Calculated properties

TiSn$_3$S$_4$Se$_4$ (Pm), under uniaxial strain of -1.5% in the [010] direction by r²SCAN+rVV10 → cell volume per atom 24.0 Å3/atom
HgSnSeTe (R3m) by r²SCAN+rVV10 → E$_{form}$ -0.23 eV atom⁻¹
YAlCO (R$\bar{3}$m), uniaxial [11$\bar{2}$0] strain of -2.4%, laterally clamped by r2SCAN → average nearest-neighbor distance ⟨d$_{NN}$⟩ 2.020 Å, smallest first-neighbour distance of oxygen 1.810 Å, maximum first-shell O–neighbour separation r$_{max}$ 1.810 Å
V$_3$Fe$_4$Ga (Pmmm) by rVV10 → E$_{form}$ -0.19 eV atom⁻¹
WCoNi6 (P4/mmm) by EAM (force field) → C$_{44}$ 125.4 GPa, ν$_H$ 0.371, longitudinal wave velocity of the polycrystalline aggregate 4.987 km/s, transverse wave speed c$_T$ in a polycrystalline solid 2.261 km/s, Debye temperature (elastic) 337.9 K
VCo (Pm-3m), +1.5% uniaxial strain along [111] by PBEsol → cell parameter a 2.863 Å, density 7.779 g/cc, average nearest-neighbor distance ⟨d$_{NN}$⟩ 2.468 Å, smallest first-neighbour distance of vanadium 2.468 Å, maximum first-shell V–neighbour separation r$_{max}$ 2.511 Å, average Poisson strain -0.447 %
Nb$_6$MnTl (Pm$\bar{3}$) by r2SCAN → theoretical bandgap energy 0.00 eV
Pt (Fm-3m) by PBEsol → near-Fermi-level density of states (DOS, window half-width ≈ 0.2 eV) 1.768 states/eV per atom, average electron speed at the Fermi level 4.373 10⁵ m/s, polycrystalline shear modulus in the Voigt-Reuss-Hill approximation 64.84 GPa, VRH Young's modulus 181.0 GPa, C$_{11}$ 358.3 GPa, C$_{12}$ 253.6 GPa [experiment: shear modulus = 61.2 GPa (fcc), Young's modulus = 172 GPa (fcc), C11 = 347 GPa (cubic, single crystal, 298 K), C12 = 251 GPa (cubic, single crystal, 298 K)]